At the transition-state theory on ωB97M-V//r2SCAN+rVV10 level, the reaction O-H* + Ru(dmpd)2 → O-Ru(dmpd)* + Hdmpd (Ru(dmpd)2 = bis(2,4-dimethylpentadienyl)ruthenium) on OH-terminated amorphous SiO2 (4.1 OH nm⁻²) (cell footprint 1.45 nm², gas pressure set to 10 Pa) (remark: not checked against measurements; one patch of a glass that a learned potential made; the slab has a lower form) shows an Arrhenius-form activation energy for release of the gaseous product from the surface at 250 °C of 1.43 eV and a log10[k_des(product) (s⁻¹)] at 250 °C of 5.9.
At the transition-state theory on optB88-vdW//r2SCAN+rVV10 level, the reaction O-H* + Ru(EtCp)(NC4H4) → O-Ru(EtCp)* + pyrrole (Ru(EtCp)(NC4H4) = (ethylcyclopentadienyl)(pyrrolyl)ruthenium) on β-Si3N4(0001) surface with OH and NH densities of 6.0 and 6.0 nm⁻², respectively (cell footprint 1.50 nm², gas pressure set to 10 Pa) (remark: not checked against measurements; the slab has a lower form) shows an Arrhenius-form activation energy for release of the gaseous product from the surface at 250 °C of 1.01 eV and a log10[k_des(product) (s⁻¹)] at 250 °C of 7.9.